ordered MoTe<sub>1.5</sub>S<sub>0.5</sub>, ultrathin sheet, +4.8% in-plane biaxial strain
functional: DFT (r2SCAN)
strain energy: 54.61 meV per atom
avg. in-plane σ<sub>2D</sub> (tension > 0): 4.834 N/m

Zn5S3SeTe (R3m), -2.4% biaxial strain in the (0001) plane
functional: Stillinger-Weber (force field)
strain energy: 15.56 meV per atom
average in-plane stress (tensile positive): -4.595 GPa

SnCuInAg (Pmn2<sub>1</sub>, orthorhombic), +3.6% shear, axes [100] and [010]
functional: CHGNet 0.3.0 (machine-learned potential)
remark: doubtful: it relaxed to a cell whose proportions differ from the given one's by over 8%
strain energy: 0.312 meV per atom
shear stress: 0.130 GPa

La-123 (La-123), -3% strain applied along the [001] axis
functional: DFT (PBE)
strain energy: 5.360 meV per atom
uniaxial stress σ (positive in tension): -4.006 GPa

ordered Ta<sub>0.5</sub>Nb<sub>0.5</sub>Se<sub>4</sub> (P422, tetragonal), +0.8% isotropic strain within the (001) plane
functional: PET-OMAD-S (machine-learned potential)
strain energy: 1.066 meV per atom
average in-plane stress (tensile positive): 0.952 GPa

VTi<sub>4</sub>N<sub>5</sub> (R-3m, rhombohedral), +0.75% isotropic strain within the (11-20) plane
functional: MACE-MPA-0 (machine-learned potential)
strain energy: 1.481 meV per atom
average in-plane stress (tensile positive): 3.341 GPa

hcp elemental silver, -3.6% isotropic strain within the (0001) plane
functional: DFT (r2SCAN)
remark: doubtful
strain energy: 30.55 meV per atom

ZnCdMgO<sub>3</sub> (P2<sub>1</sub>, monoclinic), -1.5% isotropic strain within the (001) plane
functional: MACE-MPA-0+D3(BJ) (machine-learned potential)
strain energy: 2.799 meV per atom
average in-plane stress (tensile positive): -2.325 GPa

SnTiHf<sub>2</sub>S<sub>8</sub>, ultrathin sheet, uniaxial strain of +1.5% in the sheet plane, transverse to the shortest primitive vector
functional: DFT (PBEsol)
strain energy: 1.640 meV per atom
2D uniaxial stress σ (positive in tension): 1.020 N/m

AgCaAs (P6<sub>3</sub>/mmc, hexagonal), +1% strain applied along the [11-20] axis
functional: DFT (PBEsol)
strain energy: 0.510 meV per atom
uniaxial stress σ (positive in tension): 0.931 GPa

aluminum orthophosphate tridymite (P6<sub>3</sub>mc, hexagonal), ε<sub>biax</sub> = +2.4% in the (0001) plane, all other strains zero
functional: PET-OMAD-S (machine-learned potential)
strain energy: 16.98 meV per atom
average in-plane stress (tensile positive): 6.108 GPa

InGa5PAs5 (Cm), +1.5% biaxial strain in the (010) plane
functional: PBE+D3(BJ)
strain energy: 4.669 meV per atom
average in-plane stress (tensile positive): 2.068 GPa